{"compound": "PbCl2·2H2O", "space_group": "Cm", "method": "r2SCAN meta-GGA", "volume [Å³/atom]": 17}
{"compound": "KAuI3 (potassium gold iodide)", "space_group": "I4/mmm", "method": "r2SCAN+rVV10", "density [g/cm³]": 5.22, "energy above competing phases [meV/atom]": 39, "cohesive energy [eV/atom]": 2.51}
{"compound": "calcium magnesium oxide", "space_group": "R-3m", "method": "DD-r2SCANH", "excess of the least direct gap over the band gap by DD-r2SCANH [eV]": 0.00}
{"compound": "TiPtAl intermetallic", "space_group": "P63/mmc", "system": "no spin", "method": "r2SCAN meta-GGA", "energy of formation [eV/atom]": -1.0}
{"compound": "CsNa2AuS2 (cesium sodium gold sulfide)", "space_group": "Pnnm", "method": "HSE06 hybrid DFT", "energy of formation [eV/atom]": -1.0}
{"compound": "Ti3Sn2O8 (titanium tin oxide)", "space_group": "R-3m", "method": "HSE06 hybrid DFT", "calculated band gap [eV]": 2.2}
{"compound": "ordered Hg0.5Zn0.5Po", "space_group": "I-42d", "method": "r2SCAN+rVV10", "net moment [μB/atom]": 0.0}
{"compound": "TlFeBr2F", "space_group": "I4/mmm", "method": "r2SCAN meta-GGA", "volume [Å³/atom]": 35}